Task: estimate the DFT (PBEsol) result for As1 Te1 Th1 [P4/nmm, No. 129].
Answer: bulk elastic modulus 84 GPa

Task: estimate the PET-OMat-S (machine-learned potential) result for Y2Pt2SiTe [R3m] (remark: without LO-TO splitting).
Answer: highest-frequency Γ mode without LO–TO splitting 249 cm-1

Task: estimate the PET-OMat-S (machine-learned potential) result for ordered Hf0.75Ti0.25O2 [Immm, No. 71] (uniaxially strained by -3% along [100]).
Answer: strain energy 13.28 meV atom⁻¹ and longitudinal stress in uniaxial tension (+) or compression (−) -11.75 GPa

Q: What does DFT (PBE) give for Mo1 N2 V1 [P63/mmc, No. 194] (+1.6% equibiaxial strain in (0001), other strain components zero)?
A: The mean distance to the closest neighbouring atom is 2.117 Å, the smallest first-neighbour distance of vanadium is 2.089 Å and the largest V–ligand distance in the first coordination shell is 2.089 Å.